First-principles data

1. ScTeS2 (space group P21/m): OFR2 (remark: doubtful: it includes the strain energy of another functional's geometry) ΔH_mix relative to ScTe3 (Cmcm) and ScS3 (Cmcm) -69.41 meV/atom